Simulation summary

Within r²SCAN, hexagonal Na3Ca3AlP4 (sodium calcium aluminum phosphide) (space group P6_3mc) is found to have a largest linear electro-optic coefficient of 2.41 pm/V, a largest EO figure of merit n³r of 41.4 pm/V and a maximum electro-optic figure of merit n³r/ε (ε along the field) of 2.82 pm/V.
brownmillerite Ca2Al2O5 was studied in r²SCAN, where its largest linear electro-optic coefficient equals 1.11 pm/V, its largest EO figure of merit n³r equals 6.32 pm/V and its maximum electro-optic figure of merit n³r/ε (ε along the field) equals 0.44 pm/V.
Within r²SCAN, tetragonal MgCdGe2P4 (space group I-4) is found to have a largest linear electro-optic coefficient of 3.99 pm/V, a largest EO figure of merit n³r of 117 pm/V and a maximum electro-optic figure of merit n³r/ε (ε along the field) of 9.91 pm/V.
Within r²SCAN, hexagonal K6MgO4 (potassium magnesium oxide) (space group P6_3mc) is found to have a largest linear electro-optic coefficient of 1.68 pm/V, a largest EO figure of merit n³r of 8.55 pm/V and a maximum electro-optic figure of merit n³r/ε (ε along the field) of 1.03 pm/V.
cubic Mg4B6O13 (space group I-43m) was studied in r²SCAN, where its largest linear electro-optic coefficient equals 0.43 pm/V, its largest EO figure of merit n³r equals 1.93 pm/V, its maximum electro-optic figure of merit n³r/ε (ε along the field) equals 0.29 pm/V and its refraction index equals 1.648.
hexagonal Dy3CuGeS7 (space group P6_3) was studied in r²SCAN, where its largest linear electro-optic coefficient equals 0.99 pm/V, its largest EO figure of merit n³r equals 18.2 pm/V and its maximum electro-optic figure of merit n³r/ε (ε along the field) equals 1.13 pm/V.
tetragonal La3Si6N11 (space group P4bm) was studied in r²SCAN, where its largest linear electro-optic coefficient equals 2.25 pm/V, its largest EO figure of merit n³r equals 25.5 pm/V and its maximum electro-optic figure of merit n³r/ε (ε along the field) equals 1.99 pm/V.
monoclinic BeSiAsP (space group Cc) was studied in r²SCAN, where its largest linear electro-optic coefficient equals 0.99 pm/V, its largest EO figure of merit n³r equals 28.1 pm/V and its maximum electro-optic figure of merit n³r/ε (ε along the field) equals 2.73 pm/V.
orthorhombic MoO2Cl2·H2O (space group Pmn2_1) was studied in r2SCAN and r2SCAN+rVV10, where its largest linear electro-optic coefficient equals 1.48 pm/V, its largest EO figure of merit n³r equals 8.83 pm/V and its maximum electro-optic figure of merit n³r/ε (ε along the field) equals 1.70 pm/V.
CaMg2Al2N4 (space group Cm) was studied in r²SCAN, where its largest linear electro-optic coefficient equals 3.42 pm/V, its largest EO figure of merit n³r equals 36.8 pm/V and its maximum electro-optic figure of merit n³r/ε (ε along the field) equals 2.55 pm/V.
Within r2SCAN and r2SCAN+rVV10, tetragonal Ag2BeSnSe4 (silver beryllium tin selenide) (space group I-4) is found to have a largest linear electro-optic coefficient of 7.98 pm/V, a largest EO figure of merit n³r of 190 pm/V and a maximum electro-optic figure of merit n³r/ε (ε along the field) of 17.4 pm/V.
Within r²SCAN, epsilon-VO(PO4) (space group Cc) is found to have a largest linear electro-optic coefficient of 10.6 pm/V, a largest EO figure of merit n³r of 88.8 pm/V and a maximum electro-optic figure of merit n³r/ε (ε along the field) of 7.67 pm/V.
Within r²SCAN, Ba2HfTiO6 (space group P4mm) is found to have a largest linear electro-optic coefficient of 11.2 pm/V, a largest EO figure of merit n³r of 115 pm/V and a maximum electro-optic figure of merit n³r/ε (ε along the field) of 2.74 pm/V.
Within r2SCAN and r2SCAN+rVV10, CdTe (cadmium telluride) is found to have a largest linear electro-optic coefficient of 6.51 pm/V, a largest EO figure of merit n³r of 133 pm/V, a maximum electro-optic figure of merit n³r/ε (ε along the field) of 12.8 pm/V and a refraction index of 2.736. When it is measured, the refractive index is 2.8 (at 1060 nm, 298 K).
AgGaSnSe4 (space group I-4) was studied in r2SCAN and r2SCAN+rVV10, where its largest linear electro-optic coefficient equals 6.73 pm/V, its largest EO figure of merit n³r equals 143 pm/V and its maximum electro-optic figure of merit n³r/ε (ε along the field) equals 13.9 pm/V.
Within r²SCAN, orthorhombic BaCaTi2O6 (barium calcium titanium oxide) (space group Amm2) is found to have a largest linear electro-optic coefficient of 17.3 pm/V, a largest EO figure of merit n³r of 177 pm/V and a maximum electro-optic figure of merit n³r/ε (ε along the field) of 6.30 pm/V.
Within r²SCAN, Si clathrate VIII is found to have a largest linear electro-optic coefficient of 0.76 pm/V, a largest EO figure of merit n³r of 27.3 pm/V, a maximum electro-optic figure of merit n³r/ε (ε along the field) of 2.50 pm/V and a refraction index of 3.296. When Si (Fd-3m) is measured, the refractive index is 3.45 (infrared).
Within r²SCAN, Ag2AlBS4 (space group I-4) is found to have a largest linear electro-optic coefficient of 1.90 pm/V, a largest EO figure of merit n³r of 28.2 pm/V and a maximum electro-optic figure of merit n³r/ε (ε along the field) of 3.31 pm/V.
orthorhombic BaAg2ZrS4 (barium silver zirconium sulfide) (space group I222) was studied in r2SCAN and r2SCAN+rVV10, where its largest linear electro-optic coefficient equals 6.58 pm/V, its largest EO figure of merit n³r equals 109 pm/V and its maximum electro-optic figure of merit n³r/ε (ε along the field) equals 8.34 pm/V.
cubic K2Pb2O3 (potassium lead oxide) (space group I2_13) was studied in r²SCAN, where its largest linear electro-optic coefficient equals 0.61 pm/V, its largest EO figure of merit n³r equals 6.22 pm/V, its maximum electro-optic figure of merit n³r/ε (ε along the field) equals 0.64 pm/V and its refraction index equals 2.163.
Within r²SCAN, Ca3ZnAl4O10 (space group Pca21) is found to have a largest linear electro-optic coefficient of 0.27 pm/V, a largest EO figure of merit n³r of 1.35 pm/V and a maximum electro-optic figure of merit n³r/ε (ε along the field) of 0.14 pm/V.
Within r2SCAN and r2SCAN+rVV10, AlAsS4 (space group I222) is found to have a largest linear electro-optic coefficient of 3.05 pm/V, a largest EO figure of merit n³r of 26.1 pm/V and a maximum electro-optic figure of merit n³r/ε (ε along the field) of 5.76 pm/V.
Ag3PS4 (space group Pmn21) was studied in r²SCAN, where its largest linear electro-optic coefficient equals 3.89 pm/V, its largest EO figure of merit n³r equals 66.2 pm/V and its maximum electro-optic figure of merit n³r/ε (ε along the field) equals 6.76 pm/V.
rhombohedral Zn4TeSe3 (space group R3m) was studied in r2SCAN and r2SCAN+rVV10, where its largest linear electro-optic coefficient equals 3.06 pm/V, its largest EO figure of merit n³r equals 54.5 pm/V and its maximum electro-optic figure of merit n³r/ε (ε along the field) equals 5.65 pm/V.